Simulation summary

WC run on Hf3Ti4N7 (space group I4mm), C_N (site 1 of 7), 14.3% C doping finished: D(E) averaged from about 0.4 eV below to about 0.4 eV above EF = 0.341 states/eV per atom
HSE06 run on Mg2Rh5NiB2 (space group P4/mbm), H_i (q = 0), 40-atom host supercell finished: D(E) averaged from about 0.4 eV below to about 0.4 eV above EF = 0.251 states/eV per atom, near-EF spin polarization = -2.31 %, total magnetic moment per cell = 5.184 μ_B, max. atomic spin moment ms = 1.306 μ_B
HLE17 run on YB4 (space group P4/mbm) finished: D(E) averaged from about 0.4 eV below to about 0.4 eV above EF = 0.121 states/eV per atom
LAK run on hexagonal TaB2 finished: D(E) averaged from about 0.4 eV below to about 0.4 eV above EF = 0.298 states/eV per atom
HSE06 run on theta-TaN (space group P-6m2), H substituting for N, 12.5% H finished: D(E) averaged from about 0.4 eV below to about 0.4 eV above EF = 0.261 states/eV per atom
EV93 run on Fe3CoPd2Ni6 (space group Pm), Mn_Fe (next to 9 Ni and 3 Pd), 1/6 substitution finished: D(E) averaged from about 0.4 eV below to about 0.4 eV above EF = 0.712 states/eV per atom, near-EF spin polarization = -54.79 %, total magnetic moment per cell = 30.59 μ_B, max. atomic spin moment ms = 3.531 μ_B
HSE06 run on La3GeN (space group C2/m), V_La (q = 0) (13-fold site), 30-atom host supercell finished: D(E) averaged from about 0.4 eV below to about 0.4 eV above EF = 0.490 states/eV per atom
PBEsol run on TiCo2Ni3Al4 (space group P4mm) finished: D(E) averaged from about 0.4 eV below to about 0.4 eV above EF = 0.669 states/eV per atom
r2SCAN run on Ti3Cu2Ga (space group P4/mmm), Al_Ga, 1/4 substitution finished: D(E) averaged from about 0.4 eV below to about 0.4 eV above EF = 0.983 states/eV per atom
HSEsol run on HfFeB4 (space group Cmmm), V_B (q = 0) (site 3 of 3), 24-atom host supercell finished: D(E) averaged from about 0.4 eV below to about 0.4 eV above EF = 0.188 states/eV per atom
HSE12 run on La2Au3ZnGa4 (space group P-4m2) finished: D(E) averaged from about 0.4 eV below to about 0.4 eV above EF = 0.352 states/eV per atom
PBEsol run on In2Ga2BAs5 (space group R3m) finished: D(E) averaged from about 0.4 eV below to about 0.4 eV above EF = 0.060 states/eV per atom
vdW-DF-C09 run on CaLaPd2P2 (space group C2/m) finished: D(E) averaged from about 0.4 eV below to about 0.4 eV above EF = 0.307 states/eV per atom
optPBE-vdW run on Ag4SnSe5 (space group I4/m), neutral Se-on-Ag antisite, 40-atom cell finished: D(E) averaged from about 0.4 eV below to about 0.4 eV above EF = 0.434 states/eV per atom
rev-vdW-DF2 run on Bi2Sb3GaTe9 (space group Cm) finished: D(E) averaged from about 0.4 eV below to about 0.4 eV above EF = 0.277 states/eV per atom
HSE06 run on Sr3Pd8Au (space group C2/m), neutral Sr-on-Pd antisite (7-fold site), 36-atom cell finished: D(E) averaged from about 0.4 eV below to about 0.4 eV above EF = 0.261 states/eV per atom
PBEsol run on Ir7Zn (space group Fm-3m), neutral Zn vacancy, 32-atom cell finished: D(E) averaged from about 0.4 eV below to about 0.4 eV above EF = 0.845 states/eV per atom
HSE06 run on TiCu3 (space group P63/mmc), Li_Cu, 1/18 substitution (remark: doubtful: this method may have relaxed the cell to another structure than the given one) finished: D(E) averaged from about 0.4 eV below to about 0.4 eV above EF = 0.481 states/eV per atom
r2SCAN-L run on Sc3AgIn2 (space group P4/mmm), neutral Sc vacancy (12-fold site), 24-atom cell finished: D(E) averaged from about 0.4 eV below to about 0.4 eV above EF = 0.852 states/eV per atom
optPBE-vdW run on FePd6In (space group P4/mmm), Ru_Fe, 1/4 substitution finished: D(E) averaged from about 0.4 eV below to about 0.4 eV above EF = 0.863 states/eV per atom, near-EF spin polarization = -20.61 %, total magnetic moment per cell = 15.17 μ_B, max. atomic spin moment ms = 3.253 μ_B
MS2 run on AgCu4Sn (space group F-43m) finished: D(E) averaged from about 0.4 eV below to about 0.4 eV above EF = 0.368 states/eV per atom
r2SCAN run on Sc3NiC4 (space group Immm) finished: D(E) averaged from about 0.4 eV below to about 0.4 eV above EF = 0.279 states/eV per atom
r2SCAN+D3(BJ) run on Ta2WMoP4 (space group P-6m2), V_Ta (q = 0), 32-atom host supercell (remark: doubtful: the average over energy may be far from the value at the Fermi level itself, and can even change the other way) finished: D(E) averaged from about 0.4 eV below to about 0.4 eV above EF = 0.385 states/eV per atom
HSE06 run on Y4Ge2N (space group I4/mmm), Sn_Ge, 1/10 substitution finished: D(E) averaged from about 0.4 eV below to about 0.4 eV above EF = 0.547 states/eV per atom
PBEsol run on TaNbGa (space group Fmm2) finished: D(E) averaged from about 0.4 eV below to about 0.4 eV above EF = 0.825 states/eV per atom, energy of mixing ΔE_mix (reference states: Nb2Ga and Ta2Ga, both in space group I4/mmm) = 0.067 meV per atom
PBEsol run on NbPd2 (space group Immm), In_Nb, 1/9 substitution finished: D(E) averaged from about 0.4 eV below to about 0.4 eV above EF = 0.659 states/eV per atom
r2SCAN run on Ti4NiAgAl6 (space group Imm2), V_Al (q = 0) (site 2 of 6), 24-atom host supercell (remark: doubtful) finished: D(E) averaged from about 0.4 eV below to about 0.4 eV above EF = 0.596 states/eV per atom, total magnetic moment per cell = 4.513 μ_B
HSEsol run on La3Ag2Al7 (space group R-3m), neutral Al-on-Ag antisite, 48-atom cell finished: D(E) averaged from about 0.4 eV below to about 0.4 eV above EF = 0.306 states/eV per atom
PBEsol run on LaCu2Ga3 (space group P6/mmm), V_Cu (q = 0), 36-atom host supercell finished: D(E) averaged from about 0.4 eV below to about 0.4 eV above EF = 0.344 states/eV per atom
N12 run on ordered Bi3Te3.5S0.5 (space group Cm) finished: D(E) averaged from about 0.4 eV below to about 0.4 eV above EF = 0.431 states/eV per atom
HSE06 run on La2NiCuSi4 (space group C2) finished: D(E) averaged from about 0.4 eV below to about 0.4 eV above EF = 0.236 states/eV per atom
BEEF-vdW run on AgCu7 (space group Cmmm), C_i (q = 0), 32-atom host supercell finished: D(E) averaged from about 0.4 eV below to about 0.4 eV above EF = 0.295 states/eV per atom